crystal & case & method & remark & result \\
\hline
amorphous InGaZnO4 (cooled at 3 K/ps) & Ga atom (bonded to 5 O at 1.89 to 2.04 Å), defect-free, quenched sample 3 & r2SCAN & such values missed their lab check; a learned potential made the glass; the sign means little, as η is near 1 & C_Q(⁷¹Ga) -8.6 MHz; electric field gradient asymmetry parameter 0.90 \\
B at the Cu/β-Si$_{3}$N$_{4}$ coincidence phase boundary, (111) plane of Cu against (0001) plane of β-Si$_{3}$N$_{4}$ & one solute atom per 0.50 nm², matched at 9:1 surface cells, rotated by 0°, Si3N4 strained by -0.3% and -0.3% & PBEsol & the same calculation in r2SCAN missed its lab check; an idealized interface, with no sites tried inside the Si3N4; the fracture surfaces are metastable; the conductor would break within itself first & solute-induced change in the work of separation per solute atom in the Rice-Wang model, solute on the Cu side after fracture (negative = embrittling) -0.07 eV \\
dissociation of adsorbed HI into adsorbed H and I on Ru(0001) & - & harmonic transition-state theory on r²SCAN+rVV10//rev-vdW-DF2 & the same calculation in rev-vdW-DF2 missed its lab check on barriers; the path may rise further; only an estimate, as no saddle converged & log10 of the rate constant of the forward reaction in s⁻¹ at 200 °C 12.5; log10 of the rate constant of the forward reaction in s⁻¹ at 300 °C 12.5; log10 of the rate constant of the forward reaction in s⁻¹ at 400 °C 12.5; log10(k$_{rev}$/s⁻¹) at 300 °C, per site at unit coverages -9.5; log₁₀ of the surface reaction probability per collision from the gas phase at 300 °C 0.0 \\
adsorbate-free Si(001)-(2×1) & reaction SiH2Cl2(g) → SiHCl2* + H* (dissociative adsorption) at neighbouring atoms of two dimers in one row (bare Ge and bare Ge), 2.36 nm² cell & HSE06-D3(BJ)//r²SCAN+rVV10 & not checked against measurements; a state with two lone dangling bonds may have a lower, spin-polarized form & E(product) − E(separated reactants) -1.77 eV \\
ZnF$_{2}$(110) slab & reaction Zn* + 2 F* → Zn vacancy + ZnF2(g) at a top Zn atom (originally bonded to 5 F), 1.65 nm² cell & ωB97M-V//r²SCAN+rVV10 & not checked against measurements & E$_{des}$ of the etch product 3.85 eV \\
4H-SiC & N$_\text{C}$-C$_\text{Si}$ complex, 4H polytype, charge +1, Cs symmetry, local vibrational mode: the 2nd highest of 3 & r2SCAN & may lie within the host's longitudinal optical band & KE(defect C)/KE(mode) 0.50; fraction of the mode's kinetic energy on one C atom 1.54 Å from the defect C atom 0.12; mode KE fraction on C at 1.53 Å from the defect C (maximum over 2 such atoms) 0.10; mode localisation by kinetic energy fraction on the more weakly participating of 2 C neighbours 1.53 Å from the defect's C 0.08; inclination to the c axis of the motion of the carbon atom in the defect 22 degrees \\
CH3C(C)CH adsorbed on Mo(110) & - & RPBE//rev-vdW-DF2 & the same calculation in rev-vdW-DF2 missed its lab check & E$_{form}$ using CH$_{4}$ gas and H$_{2}$ gas as references 3.79 eV \\
TiAl3-type TaPd$_{3}$ & - & RPBE & not checked against measurements & ρ₀λ product along a (constant mean free path approximation) 14.0 ×10⁻¹⁶ Ω m²; (ρ₀λ)_c, constant mean free path 18.9 ×10⁻¹⁶ Ω m²; ρλ averaged over directions at constant λ 15.3 ×10⁻¹⁶ Ω m² \\